Computed values

Formula	Symmetry	experimental value	Method	Remark	Formation energy [eV/atom]
orthorhombic SnNi₄La	Cmmm, No. 65	-	WC	doubtful: it includes the strain energy of another functional's geometry	-0.37
AgPtCu4	F-43m	-	HSE	doubtful: it includes the strain energy of another functional's geometry	-0.01
orthorhombic Sr₂BaO₃	Immm, No. 71	-	r²SCAN	-	-2.72
cubic Cd₃GeN	Pm3̄m, No. 221	-	WC	-	0.41
YInOSe2	P4/nmm	-	r²SCAN	-	-2.02
rhombohedral AlFeH₆	R3̄, No. 148	-	HSE	-	0.17
β-HgS	-	formation enthalpy -53.6 kJ/mol (metacinnabar, 298 K)	RPA@r2SCAN	-	-0.23
triclinic Cu₂BeGeTe₃Se	P1, No. 1	-	GGA-PBEsol	-	-0.18
orthorhombic AlAuTi	Immm, No. 71	-	GGA-PBEsol	-	-0.52
ZnGa2GeO6	P-3m1	-	rVV10	-	-1.68
tetragonal Rh₃Zr₂Y	P4/mmm, No. 123	-	GGA-PBEsol	-	-0.78
orthorhombic Ti₂HfGeO₈	Immm, No. 71	-	LAK	doubtful: it includes the strain energy of another functional's geometry	-3.13
NbMoN	P31m	-	HSE	doubtful: it includes the strain energy of another functional's geometry	-0.65
monoclinic SrGeTa₂O₈	C2/m, No. 12	-	mBEEF	-	-2.79
cubic ZnCuRhY	F4̄3m, No. 216	-	OFR2	-	-0.33
rhombohedral Ga₃InBAs₅	R3m, No. 160	-	optPBE-vdW	doubtful: it includes the strain energy of another functional's geometry	-0.08
tetragonal GaIn₂NAs₂	I4̄m2, No. 119	-	r²SCAN	-	-0.17
rhombohedral V₂TaN₃	R32, No. 155	-	r2SCAN+SOC	-	-1.33
rhombohedral ordered CdSe₀.₂Te₀.₈	R3̄m, No. 166	-	optB86b-vdW	doubtful: it includes the strain energy of another functional's geometry	-0.31
trigonal CuAuY₂Ge₂	P3m1, No. 156	-	PET-OMAD-S (machine-learned potential)	-	-0.82
tetragonal NaBSiS₄	I4̄, No. 82	-	r²SCAN	-	-0.81
HgAlAsSe	R3m	-	MS2	doubtful: it includes the strain energy of another functional's geometry	-0.43
monoclinic ordered MgS₀.₂₅Se₀.₂₅Te₀.₅	Cm, No. 8	-	HSE	-	-1.22
monoclinic ordered Zr₀.₅Ti₀.₅MoN	Pm, No. 6	-	r2SCAN-L	doubtful: it includes the strain energy of another functional's geometry	-0.89
Mg2Cd3Se2Te3	Imm2	-	SevenNet-l3i5 (machine-learned potential)	-	-0.71
hexagonal Cu₃Co₂Pt	P6̄m2, No. 187	-	GGA-PBEsol	-	0.12
tetragonal PbPt₄Ti₄Si₃	I4̄2m, No. 121	-	r²SCAN	-	-0.93
tetragonal Au₂CuSbSe₄	I4̄, No. 82	-	GGA-PBEsol	-	-0.01
cubic SnRhHfLi	F4̄3m, No. 216	-	GGA-PBEsol	-	-0.76
Hf2NbIrO8	Cmm2	-	r²SCAN	-	-2.82
tetragonal CaRb₂Cl₂Br₂	I4/mmm, No. 139	-	GGA-PBEsol	-	-2.14
monoclinic InCd₂KTe₃Se	Cm, No. 8	-	r²SCAN	-	-0.69